formula & symmetry & case & method & remark & Huang Rhys factor (charge -2, from the geometry of charge -1) \\
\hline
wurtzite BeO & P6$_3$mc, No. 186 & B replacing Be, net spin moment: 0 μB for charge -1, 1 μB for charge -2 & HISS & it has rearranged away from the named sites; one charge is never the lowest (negative U); one vibration describes it poorly; from an extrapolated curve; such values missed their lab check & 75 \\